compound & space group & case & theory & remark & result \\
\hline
the gas-phase dissociative electron attachment e⁻ + Ni(OH)2 → Ni(OH)⁻ + OH & - & - & ωB97M-V//ωB97X-D3(BJ) & not checked against measurements; a ground state's spin is unsure & thermodynamic threshold energy at 0 K 3.05 eV \\
gas-phase reaction CH2C(OH)CHCO → CH2CCCO + H2O & - & - & optB88-vdW//PBE0-D3(BJ) & the same calculation in ωB97M-V missed its lab check on main-group barriers & transition-state enthalpy relative to reactants at 298 K, one step 233.4 kJ/mol \\
cubic diamond (carbon) & - & Cl substitutional (Cl_C) & r2SCAN with HSE06 band edges & - & zero-phonon line for electron capture in charge state +1 2.67 eV; lattice relaxation energy for electron capture by the +1 charge state 0.60 eV; mean energy of the phonons coupled to electron capture by a center of charge +1 80 meV; Huang–Rhys factor (lower bound) for electron capture in the +1 charge state 7.5; classical ΔEb for nonradiative electron capture at charge +1 1.78 eV; full width at half maximum of the emission band at room temperature for electron capture at charge +1 0.54 eV \\
SrAu5 & P6/mmm & averaged over orientations, single crystal with fully diffuse surfaces & RPBE + a Boltzmann size-effect model & not checked against measurements; its bulk resistivity comes from a calculation that missed its lab check & film resistivity ρ at t = 5 nm, T = 295 K 32.3 μΩ·cm; film resistivity ρ at t = 10 nm, T = 295 K 25.2 μΩ·cm; film resistivity ρ at t = 20 nm, T = 295 K 21.5 μΩ·cm; film resistivity ρ at t = 50 nm, T = 295 K 19.3 μΩ·cm \\
fluorinated α-Al2O3(0001), with 15.3 bridging F per nm² & - & etch step *AlF3 + *O + HF(g) + H2O(g) → *AlF3-F + *O-H + H2O(g) (HF splitting its H-F bond over AlF3 and O, with H2O as the proton's relay), cell area 1.37 nm² & RPBE//r2SCAN+rVV10 & not checked against measurements; a surface atom is also pulled from its site & ΣE(isolated products) − ΣE(isolated reactants) 0.27 eV; ΔE_rxn from isolated reactants to adsorbed products (before desorption) -0.15 eV; E_des of the gaseous product 0.43 eV \\
single Ni atom on freestanding pristine monolayer NbS2 in the 1H phase & - & at the relaxed adatom position & rev-vdW-DF2 & the same calculation in r2SCAN+rVV10 missed its lab check & d⊥ from the sheet mid-plane 1.87 Å \\
Si monovacancy on the Si termination of MnP-type PdSi(011) & - & bulk-terminated, minimum-surface-energy termination & PBEsol & not checked against measurements; this ideal face wouldn't be stable in equilibrium & effective formation energy for the stoichiometric composition of the bulk at 300 °C, relative to that bulk 0.30 eV \\
monoclinic (P21/c) HfO2 & - & clamped to the polar phase's (111) plane at 0% biaxial strain, in its own lowest orientation & LDA & not checked against measurements; the monoclinic phase is strongly distorted & total energy relative to the ferroelectric orthorhombic (Pca2_1) film 58.4 meV per formula unit \\
Cu substituting for one Nb atom at a depth of 1.2 Å in Si-terminated NbSi2(10-12) & - & - & rev-vdW-DF2 & - & height of Cu relative to the top atomic plane of the clean surface -1.43 Å; off-centre displacement of the copper atom 0.32 Å; shortest Cu–Si distance 2.46 Å; shortest Cu–Nb distance 2.98 Å; net Bader charge of Cu -0.12 e; maximum host-atom displacement 0.69 Å \\
the gas-phase dissociative electron attachment e⁻ + RhI4 → RhI3⁻ + I & - & - & B2GP-PLYP-D3(BJ)//ωB97X-D3(BJ) & not checked against measurements; a ground state's spin is unsure & thermodynamic threshold energy at 0 K -1.69 eV \\
In-Ga-Zn oxide (amorphous, 2:1:2 metal atomic ratio) & - & In atom (neighbours O at 2.07, 2.12, 2.23 and 2.31 Å; H at 1.83 Å; nearest metal Zn at 3.17 Å; 1.83 Å from the defect) at an O vacancy holding one H (charge +1; as H on metal; the missing O was bonded to 3 In; nearest metals In at 2.1 Å, In at 2.1 Å, In at 2.6 Å, In at 3.3 Å and Zn at 3.5 Å) & LAK ΔSCF on r2SCAN geometries & not checked against measurements; a learned potential made the glass; without the cell's charged background, about 0.2 eV higher per unit of positive charge & In 3d core-level binding energy shift relative to the In average in the defect-free film 0.16 eV \\
the product complex of the gas-phase reaction Ru(C6H6)(chd) + Si(O)(OSiH3)3 → Ru(cyclo[CH2CHCHCHCHCH])(C6H6) + Si(OH)(OSiH3)3 & - & doublet; second reactant: a molecular model of a non-bridging oxygen, which is an Si-O radical; surface modeled: silica; chd: 1,3-cyclohexadiene & PBE0-D3(BJ)//ωB97X-D3(BJ) & not checked against measurements & relative enthalpy at 298 K (vs. separated reactants) -193.0 kJ/mol \\